| Formula | Functional | Remark | E(Cd interstitial or interstitialcy) − E(most stable Cd state there) [eV] |
|---|---|---|---|
| diffusion of Cd along the fcc Cu Σ5 (210)[001] symmetric tilt GB | DFT-r2SCAN | this method missed its lab check; may depend on the cell's width | 0.32 |